According to ωB97M-V//r²SCAN+rVV10 with a CCSD(T) cluster correction, the reaction Ge-H* + SiH2Cl2 → Ge-Cl* + SiH3Cl (ligand's swap with surface hydrogen) on H-passivated Ge(100)-(2×1), each dimer atom bonded to one H (slab model with a 1.28 nm² lateral cell) (remark: not checked against measurements) has an E$_{a}$ (relative to the adsorbed state) of 1.64 eV, an apparent barrier referenced to separated reactants of 1.28 eV, a barrier for the back reaction of the adsorbed products of 1.40 eV and an overall activation energy, largest rise from any state to a later one, with desorption included of 1.64 eV. At the ωB97M-V//r²SCAN+rVV10 with a CCSD(T) cluster correction level, the reaction O-H* + O-SiCl3* → (O)2SiCl2* + HCl (later ligand exchange; following O-H* + SiCl4 → O-SiCl3* + HCl; the grafted Si is bonded to one O of the surface) on hydroxylated α-cristobalite SiO$_{2}$(101) with 4.9 single silanols per nm² (slab model with a 1.63 nm² lateral cell) (remark: r2SCAN+rVV10 missed its lab check on barriers) shows an activation energy E$_{a}$ of 1.57 eV and a barrier for the back reaction of the adsorbed products of 1.67 eV. At the rev-vdW-DF2//r²SCAN+rVV10 level, the reaction Sb(CH3)3(g) → Sb(CH3)2* + CH3* (dissociative adsorption; Sb(CH3)2 goes to the Si rest atom and CH3 to the Si adatom) at an adatom and the nearest rest atom (bare Si and bare Si) on clean Si(111)-2×2 with adatoms (1.54 nm² cell) (remark: r2SCAN+rVV10 missed its lab check on barriers; a spin crossing wasn't calculated; the path was followed in a higher electronic state; the surface has already gained unpaired spins) shows an E$_{a}$ (relative to the adsorbed state) of 0.79 eV. According to PBE0-D3(BJ) on r²SCAN+rVV10 geometries, the reaction Si-O + HF → Si-F + H-O of one molecule with one Si-O bond in La$_{2}$Si$_{2}$O$_{7}$ (amorphous) (at the bond with the lowest TS energy found) (remark: barely checked against measurements; a learned potential made the glass; probably about 0.2 eV too low, to judge by coupled cluster on molecules; the search is unsure in glasses with a metal; the molecule may have easier ways to react; the attacked bond doesn't fully break; includes the molecule's move from another atom, where it may react more easily) has a transition-state energy above the molecule's lowest state beside the bond of 0.04 eV.